DFT results

Calculations on a 2D sheet of tetragonal tin(II) oxide (3-layer-thick film) with vdW-DF-C09 yield an ionization energy of 4.21 eV. Measurements on SnO (P4/nmm) find an ionisation energy of 4.65 eV (film, p-type, measured in air, photoelectron spectroscopy in air).
Calculations on a 2D sheet of plumbous iodide in Cmce, orthorhombic (4-layer-thick film) with DFT (LDA) yield an ionization energy of 6.36 eV.